Calculated properties

Within HSE06 (partly with r2SCAN force constants) + T-matrix and Boltzmann transport, Mg(In) in rhombohedral ZnInGaO₄ [R3m] (orientationally averaged, ordered configuration, 1×10²⁰ cm⁻³ defects in the +1 charge state, without scattering by free carriers) (remark: the same calculation in r2SCAN missed its lab check on dopants that give free carriers; the real, disordered material conducts heat much less well) is found to have a κL (300 K, defect mass perturbation only) of 23.7 W/mK.
Within RPBE//r2SCAN+rVV10, the etch step (*O)SiCl3 + HCl(g) + H2O(g) → *OH + H2O(g) + SiCl4(g) (HCl breaking the last Si-O back bond, with H2O as the proton's relay; once the site has reacted with 1 HCl) on α-quartz SiO₂(0001) with a geminal silanol density of 9.7 nm⁻² (computational cell spanning 1.44 nm² in the surface plane) (remark: r2SCAN+rVV10 missed its lab check on barriers; a lower adsorbed state, with the proton already passed, may exist) is found to have a reaction barrier measured from the adsorbed initial state of 1.60 eV.